Computed values

CdPb3TeSe3 (Cm) by PBEsol (remark: doubtful; without LO-TO splitting) => highest phonon wavenumber at q = 0 (without LO–TO splitting) 134 cm-1